First-principles data

DFT-HSE06 gives WCoNi6 (space group Fmmm) a calculated band gap Eg of 0.00 eV. DFT-PBEsol predicts that In2Cu3Ge (space group Amm2, No. 38) has a calculated band gap Eg of 0.00 eV. DFT-HSE06 gives Zr3Se (space group Cmcm, No. 63) ([010] axis strained uniaxially by +4.5%) a calculated band gap Eg of 0.00 eV. SCAN0 predicts that Mn2HfPb3O9 (space group P-3m1, No. 164) has a calculated band gap Eg of 3.46 eV.